Simulation summary

1. Y7Sn3C2 (space group I4/mmm): r2SCAN carbon 2p band centre (filled states only, Fermi level at zero) -2.53 eV
2. Zn2MnAl3S8 (space group R-3m): r2SCAN sulfur 3p band centre (filled states only, Fermi level at zero) -3.67 eV